First-principles data

1. Ta2Ti3NbMo10 in Amm2: DFT-r2SCAN mean separation ⟨d⟩ between titanium and its 8 closest neighbors 2.757 Å
2. IrMn<sub>3</sub>Ti<sub>2</sub>Hf<sub>2</sub> in Pmmm: DFT-PBEsol mean separation ⟨d⟩ between titanium and its 8 closest neighbors 2.659 Å
3. Mo<sub>2</sub>Ta<sub>8</sub>NbTi in P-1: DFT-r2SCAN mean separation ⟨d⟩ between titanium and its 8 closest neighbors 2.851 Å
4. AlV<sub>2</sub>Ti<sub>3</sub> in Cmmm: DFT-r2SCAN mean separation ⟨d⟩ between titanium and its 8 closest neighbors 2.724 Å
5. ordered Zr<sub>0.5</sub>Ti<sub>0.5</sub>Te<sub>3</sub> in P-1: r2SCAN+D3(BJ) mean separation ⟨d⟩ between titanium and its 8 closest neighbors 2.931 Å
6. TaTiNb22 in C2/m: DFT-r2SCAN mean separation ⟨d⟩ between titanium and its 8 closest neighbors 2.872 Å, mean separation ⟨d⟩ between tantalum and its 8 closest neighbors 2.865 Å
7. Mo<sub>10</sub>WTi<sub>3</sub>Ta<sub>2</sub> in Pmmm: DFT-r2SCAN mean separation ⟨d⟩ between titanium and its 8 closest neighbors 2.738 Å
8. MoV<sub>2</sub>Ti<sub>3</sub> in Cmmm: DFT-r2SCAN (remark: not the ground state; doubtful) mean separation ⟨d⟩ between titanium and its 8 closest neighbors 2.722 Å
9. ordered Hf<sub>0.5</sub>Ti<sub>0.5</sub>ZrCoSi<sub>2</sub> in C222: DFT-r2SCAN mean separation ⟨d⟩ between titanium and its 8 closest neighbors 2.569 Å